Calculated properties

PBEsol+DMFT predicts that RuTa₅ [Cmmm] has a largest persistent d-electron local moment in the paramagnet of 0.066 μB, a largest instantaneous d-shell magnetic moment of 1.514 μB and a mass enhancement factor of 1.013. PBEsol+DMFT predicts that In₂Ni₃Te₂ [C2/m] (biaxially strained by +1% in the (100) plane) has a largest persistent d-electron local moment in the paramagnet of 0.071 μB, a largest instantaneous d-shell magnetic moment of 0.965 μB and a mass enhancement factor of 1.230. PBEsol+DMFT predicts that Co₃Fe₂Re₃ [Pm] has a largest persistent d-electron local moment in the paramagnet of 1.542 μB, a largest instantaneous d-shell magnetic moment of 2.295 μB and a mass enhancement factor of 2.157. PBEsol+DMFT gives CrCuTe₂ [R3̄m] (at a pressure of 2 GPa) a largest persistent d-electron local moment in the paramagnet of 3.228 μB and a largest instantaneous d-shell magnetic moment of 3.455 μB.